DFT results

Formula, Case, Functional, Remark, Result
"freestanding Hf0.5Zr0.5O2 membrane with (001) faces and 2 cation layers, derived from the polar oIII polymorph (Pca2_1)", "polar axis c, Hf and Zr in alternate planes, with 1 × (OH⁻ added on the positive face and H⁺ added on the negative face) per 26 Å² cell", one-shot HSE06 on r2SCAN+rVV10 orbitals and geometries, this method missed its lab check; it may have no barrier to the lower form; sensitive to the arrangement of H; only metastable; the k-mesh can miss a band edge, ionisation energy I from bulk Ev at the surface with positive bound charge 7.74 eV; bulk-referenced IP on the negative side of the polarization 7.36 eV
unsupported (110) nanosheet comprising 6 cationic layers of t-HfO2 (P42/nmc), "indexed on a 3.6 × 3.6 × 5.2 Å cell, with 3 H2O taken up on each face per 26 Å² cell", HSE06 on r2SCAN+rVV10 geometries, this method missed its lab check; some molecules are loosely bound and turn easily; sensitive to the arrangement of H; the k-mesh can miss a band edge, ionisation energy from the bulk band edge (mean of both faces) 6.79 eV
a free-standing (111) film of 5 cation layers cut from polar orthorhombic (Pca21) ZrO2, "polar axis c, with 3 H2O taken up on each face and 1 × (H⁺ taken off on the positive face and H⁺ added on the negative face) per 46 Å² cell", one-shot HSE06 on r2SCAN+rVV10 orbitals and geometries, this method missed its lab check; sensitive to the arrangement of H; the k-mesh can miss a band edge, ionisation energy I from bulk Ev at the surface with positive bound charge 6.56 eV; bulk-referenced IP on the negative side of the polarization 6.99 eV